Computed values

Compound & Symmetry & Case & Theory & Remark & Result \\
\hline
a-InGaZnO$_4$ at a low density of 5.24 g/cm³ & - & O atom (bonded to 1 In, 1 Ga and 1 Zn; 3.44 Å from the defect) at an O vacancy holding one H (charge -1; as H on metal; the missing O was bonded to 1 In, 1 Ga and 1 Zn; nearest metals Ga at 1.8 Å, Zn at 2.1 Å, In at 2.3 Å, Zn at 2.9 Å and Zn at 3.2 Å) & r2SCAN & such values missed their lab check; a learned potential made the glass; it may ionize in a larger cell; metals trap two of the electrons, and in HSE06 such forms are almost never as stable as charge +1 & nuclear quadrupole coupling constant C_Q of ¹⁷O 3.82 MHz; electric-field-gradient (EFG) asymmetry η 0.58 \\
nitrogen adatom on a free-standing trigonal-prismatic (2H) MoSe$_2$ monolayer & - & - & rev-vdW-DF2 & the same atoms are lower as another defect; not checked against measurements & binding energy of the free neutral atom to the sheet (positive if bound) 0.98 eV \\
LaF$_3$ (0001) & - & reaction La(PMe3)* + 3 F* → La vacancy + LaF3(PMe3)(g) at a top La atom (originally bonded to 9 F), cell area 1.33 nm² & HSE06-D3(BJ)//r2SCAN+rVV10 & not checked against measurements & desorption energy (E$_{des}$) of the etch product 5.99 eV \\
hexagonal lanthanum oxide & #164 & $\mathrm{As_{La}}$, using elemental reference phases for the atomic chemical potentials & r2SCAN with HSE06 band edges & not checked against measurements & formation energy for E$_F$ in the middle of the band gap 6.31 eV; favoured charge state with the Fermi energy at the middle of the band gap 0.00 e \\
TiSi & Pnma & free-standing 0.73 nm thick (010) film, 4 atomic layers & PBEsol on rescaled r2SCAN geometries & not checked against measurements & formation energy per atom relative to the parent bulk crystal at 0 K 0.547 eV atom⁻¹; surface excess energy based on nominal area at 0 K 2.18 J/m^2 \\
cassiterite (tin dioxide) & - & $\mathrm{Ga_{Sn}}$, charge 0, spin 1/2, about C2v symmetry, nucleus: Sn with 6 O at 2.05 to 2.09 Å, 4.84 Å from the atom with the most spin, mean of 4 alike & r2SCAN on HSE06 geometries & the isotropic part lacks core polarization & a$_{iso}$(¹¹⁹Sn) 20.1 MHz; axial hyperfine parameter b(¹¹⁹Sn) in A∥ = a + 2b -0.46 MHz \\
CF$_2$ adsorbed on the Mo(110) surface & - & - & RPBE//rev-vdW-DF2 & the same calculation in rev-vdW-DF2 missed its lab check; some starts fell apart, so it may be short-lived & energy of formation from HF(g), CH$_4$(g) and H$_2$(g) 2.95 eV \\
an isolated pair of neutral Co and Lu atoms & - & lowest electronic state found, the interaction energy over the bare nuclei's repulsion & scalar-relativistic r2SCAN & not checked against measurements; r2SCAN's free Co atom has a configuration that isn't the lowest in CCSD(T) & screening function at r = 1 Å 0.00433; screening function at r = 1.1 Å 0.00277; screening function at r = 1.2 Å 0.00173; screening function at r = 1.3 Å 0.00103; screening function at r = 1.4 Å 0.000564; screening function at r = 1.5 Å 0.000264 \\
isolated neutral S–S diatomic system & - & lowest potential curve found, separated-atom asymptote set to zero & scalar-relativistic Hartree-Fock & not checked against measurements & energy relative to the separated atoms at R = 0.45 Å 878.2 eV; energy relative to the separated atoms at R = 0.5 Å 651.3 eV; energy relative to the separated atoms at R = 0.6 Å 384.6 eV; energy relative to the separated atoms at R = 0.7 Å 245.6 eV; energy relative to the separated atoms at R = 0.8 Å 165.3 eV; energy relative to the separated atoms at R = 0.9 Å 111.5 eV \\
H-covered InP(001)-2×2 & - & reaction Si2H6(g) + H* → SiH3* + SiH4(g) (exchange with a surface group; the molecule's Si atom bonds to the surface group's H atom, and the rest of the molecule stays on the surface) at a surface P atom, one H on each dimer, 1.39 nm² cell & transition-state theory on rev-vdW-DF2//r2SCAN+rVV10 & not checked against measurements & base-10 logarithm of the forward reaction rate (s⁻¹ per vacant site) for the gaseous reactant at 1 Torr and 400 °C -7.1; base-10 logarithm of the forward reaction rate (s⁻¹ per vacant site) for the gaseous reactant at 1 Torr and 550 °C -5.3; base-10 logarithm of the forward reaction rate (s⁻¹ per vacant site) for the gaseous reactant at 1 Torr and 700 °C -4.0; log10(k/s⁻¹) from the adsorbed state at 400 °C -0.1; log10(k/s⁻¹) from the adsorbed state at 550 °C 2.1; log10(k/s⁻¹) from the adsorbed state at 700 °C 3.7 \\
Ca-Hf co-doped wurtzite AlN with 16.7% Ca and 16.7% Hf on the cation sites & - & σ = 0, single SQS configuration, Al$_{32}$Ca$_8$Hf$_8$N$_{48}$ & r2SCAN+rVV10 & - & mass density ρ 4.693 g/cc; ω$_{eff}$,⊥ of the polar phonons (⊥ c) 564 1/cm; effective frequency of polar phonons polarised along c 471 1/cm \\
Ni$_2$Al$_3$ & #164 & $\mathrm{Ni_{i}}$ & r2SCAN & not checked against measurements & saddle-point volume minus initial-state volume for a basal-plane jump 4.7 Å³; ν* (Vineyard), ⊥ c 9.6 THz; unstable-mode frequency (magnitude) at the saddle point for a jump in the ab plane 3.3 THz \\
4H-silicon carbide & - & $\mathrm{Cd_{Si}}$, polytype 4H, site Si_h, q = -2, carrier scattering excluded, direction-averaged & r2SCAN + T-matrix and Boltzmann transport & this method missed its lab check on dopants that give free carriers; the defect's scattering is probably a little low & concentration of defects at which the phonon thermal conductivity at 300 K falls by 10% 1.2e+18 cm^-3; concentration of defects at which the phonon thermal conductivity at 300 K falls by 50% 4.6e+19 cm^-3 \\
NH$_2$/H-terminated Si(100)-(2×1) (one of each per dimer, all NH$_2$ on the same side of the dimer row) & - & surface Si atom (bonded to H and 2 Si, and to O of the adsorbate; 1.6 Å below the adsorbate-free surface's top heavy atom) beside reacted H2O2 (split into H2O (with no bond to the surface) and O (on Si)), adsorbate coverage of 0.85 per nm² & r2SCAN+rVV10 & other products may be lower & Si-H bond distance 1.50 Å; bonded Si–Si distance 2.35 Å; Si–O(ads) bond length 1.66 Å \\
HfO2 & Pca21 & interstitial Ru & r2SCAN with HSE06 band edges & a lower state may be missing; less sure for a partly filled d or f shell; an unsure finite-size correction; the host's gap may be too narrow & transition level ε(4+/3+) measured from the VBM 0.97 eV; transition level ε(4+/3+) measured down from the CBM 5.12 eV \\
otherwise H-covered AlN(0001)-2×2 with N adatoms & - & reaction NH2* + H* → NH3(g) (recombinative desorption) at an adatom and the nearest rest atom (N-H and Al-NH2), simulation cell of area 1.00 nm² & HSE06-D3(BJ)//r2SCAN+rVV10 & its k-points omit Γ, so the gap may be too wide & calculated thin-slab band gap with surface states for the starting surface 4.68 eV; E$_{HOMO}$ − E$_{vac}$ of the slab before the reaction step -6.37 eV; energy of the slab's lowest unoccupied state relative to the vacuum level before reaction -1.69 eV; calculated band gap of the thin slab at the transition state (surface states included) 3.54 eV; calculated thin-slab band gap including surface states after the reaction and removal of any gaseous product 3.00 eV; E$_{HOMO}$ − E$_{vac}$ of the slab after the reaction step with any gaseous product removed -5.48 eV \\
splitting of chemisorbed WOI$_2$ into adsorbed WOI and an iodine adatom on Si-terminated WSi$_2$(112) with the tetragonal structure & - & - & harmonic transition-state theory on RPBE//rev-vdW-DF2 & the surface itself rearranges; no saddle, as the path falls straight to the products & log10(k$_f$/s⁻¹) at 200 °C 13.0; log10(k$_f$/s⁻¹) at 300 °C 13.1; log10(k$_f$/s⁻¹) at 400 °C 13.1 \\
electron-impact cracking of Si(SiCl$_3$)Cl gas to SiCl⁺ + SiCl$_3$ + 2e⁻ & - & - & PBE0-D3(BJ)//ωB97X-D3(BJ) & not checked against measurements & thermochemical threshold at 0 K 9.93 eV \\
zinc blende AlN with Zn on 12.5% of the cation sites and Si on 12.5% of the cation sites & - & stress-free, one quasi-random Al36Zn6Si6N48 cell & r2SCAN+rVV10 & - & Bader charge of Al (average) 2.50 e; Bader charge of Si (average) 3.14 e; Bader charge of Zn (average) 1.08 e; Bader charge of N (average) -2.40 e \\
the gas-phase reaction SiMe3(NC4H8) + H2O → SiMe3(OH) + pyrrolidine & - & NC4H8: pyrrolidino & ωB97M(2)//PBE0-D3(BJ) & not checked against measurements; the barrier from the reactants' complex may be much higher & Δ‡H (one step, 298 K, from separated reactants) 79.4 kJ/mol \\
SnO$_2$ (P42/mnm) at a substitutional H doping level of 5.7×10²⁰/cm³ (1.04% of O positions) & - & neutral dopants in a periodic supercell, undoped r2SCAN lattice parameters, without SOC & r2SCAN & not checked against measurements & impurity potential seen by electrons 1.07 eV from E$_C$ at a crystal momentum transfer of 0.57 Å⁻¹ (rms matrix element × V$_{cell}$) 210 eV Å³ \\
the aqueous equilibrium [Zr(OH)(H2O)6]³⁺ + H2O ⇌ [Zr(OH)2(H2O)6]²⁺ + H⁺ & - & - & PBE0-D3(BJ)/SMD//B3LYP-D4 with 12 explicit outer waters & the same calculation in ωB97M-V/SMD missed its lab check; the method's mean absolute error on like measurements is 2.2 log units; a structure keeps a stray imaginary mode & pK_a at 25 °C 3.0 \\
the aqueous cleavage of the Si-As bond of SiH2(OH)-AsH2 (a cluster model of arsenic-doped silicon) by HF2⁻ & - & 3 further explicit waters, etchant at 1 mol/L, associative path & r2SCAN-D4/SMD//B3LYP-D4 & this method missed its lab check; the change with temperature is unreliable & base-10 logarithm of the per-bond Eyring rate in s⁻¹ at 80 °C and an etchant concentration of 1 mol L⁻¹ 5.2 \\
beta-silicon nitride & - & ($\mathrm{C_{Si}}$–$\mathrm{C_{Si}}$) defect complex, charge -4, C1 but nearly Cs symmetry, local vibrational mode: the highest of 5 found about its light atoms, an asymmetric N-C-C stretch & r2SCAN & the structure may be metastable in r2SCAN; further local modes may be missing & ω$_{harm}$ 2244 1/cm; harmonic LVM frequency ω of the doubly ¹³C-labeled defect (both ¹²C replaced) 2179 1/cm; harmonic LVM frequency for ¹⁵N instead of ¹⁴N at one nitrogen located 1.19 Å from the defect carbon 2225 1/cm \\
gas-phase dissociative ionization e⁻ + InCl2(dmp) → InCl2 + dmp⁺ (rearranged) + 2 e⁻ & - & dmp: 3-dimethylaminopropyl & ωB97M-V//ωB97X-D3(BJ) & not checked against measurements & thermochemical threshold at 0 K 8.52 eV \\
dissociative attachment process e + CoH(CO) → H⁻ + Co(CO) in the gas phase & - & - & B2GP-PLYP-D3(BJ)//ωB97X-D3(BJ) & not checked against measurements & thermochemical threshold at 0 K 2.69 eV \\
α-cristobalite SiO2(101) with 4.9 single silanols per nm² & - & Si atom (in C3H9O3Si; bonded to O and 2 C, and to O of the surface) of the adsorbed product of the step O-SiMe3* + O3 → O-SiMe2(OOOMe)* (earlier: SiMe3(NMe2) binds at O-H and loses NMe2 as HNMe2), coverage 0.61 per nm² & PBEsol ΔSCF on r2SCAN+rVV10 geometries & not checked against measurements; the product may have lower forms & Si 2p3/2 CLS (reference: Si bonded to N and 3 C in SiMe3(NMe2) vapor) 1.51 eV \\
a 2-atom Cu cluster on bare β-Mo2N(001) & - & lowest form found, unreacted with the surface & PBEsol & the same calculation in r2SCAN+rVV10 missed its lab check & binding energy per atom relative to isolated adatoms (positive = bound) -0.26 eV; ΔE for detaching one adatom to infinite separation on the surface -0.52 eV; energy per atom above the bulk-metal reference 0.71 eV; average energy per atom needed to remove all atoms of the cluster from the surface to vacuum as free atoms 3.37 eV \\
bare TiSi$_2$ (001) substrate (C54 phase) & - & surface Ti atom (bonded to 8 Si, and to F of the adsorbate; 0.1 Å above the adsorbate-free surface's top heavy atom; one of 4 alike) beside reacted MoF6 (split into F4Mo (on Si and Ti) and 2 × F (on Ti)), adsorbate coverage of 0.64 per nm² & r2SCAN ΔSCF on r2SCAN+rVV10 geometries & its lab check passed, but had no case like this; the thin slab distorts; the surface is metastable, as it has a lower form; its calibration, in a metal, may not carry over; other products may be lower & binding energy E$_b$ of the titanium 2p3/2 level with respect to the Fermi energy after calibration to one experimental line 454.29 eV \\
amorphous phase of In-Ga-Zn-O with 5:1:3 cation stoichiometry & - & O atom (bonded to 3 In and 1 Zn; 2.62 Å from the defect) at an O vacancy holding two H (charge +2; as one H on metal and a hydroxyl; the missing O was bonded to 3 In and 1 Ga; nearest metals Ga at 1.8 Å, In at 2.3 Å, In at 2.3 Å, In at 2.3 Å and In at 3.5 Å) & LAK on r2SCAN geometries & such values missed their lab check; a learned potential made the glass & nuclear quadrupole coupling constant C_Q of ¹⁷O -3.10 MHz \\
Mg-doped SrTiO$_3$ perovskite (1 Mg replacing Sr per 8 f.u.) & - & stress-free, space group Amm2, pseudocubic axes a ≤ b ≤ c & PBEsol & not checked against measurements; omits the quantum motion that keeps real SrTiO3 non-polar; includes local shifts around the defects & average polar displacement of Ti along a 0.000 Å; mean Ti polar displacement ⟨u$_b$⟩ 0.115 Å; mean polar displacement Δ_Ti along c 0.115 Å \\
hydroxylated bixbyite In$_2$O$_3$(111) surface with a bridging OH density of 3.4 nm⁻² & - & reaction O-H* + ZnMe2 → O-ZnMe* + CH4 (first ligand exchange), surface supercell of 1.78 nm² & rev-vdW-DF2//r2SCAN+rVV10 & not checked against measurements & ΔE$_{ads}$ before reaction (negative if bound) -0.71 eV; reaction energy from separated reactants to separated products -0.63 eV; overall reaction energy at the best site found, separated reactants to separated products -1.26 eV; energy of the adsorbed products relative to the separated reactants, before desorption -0.82 eV; desorption energy of the gas-phase product 0.19 eV \\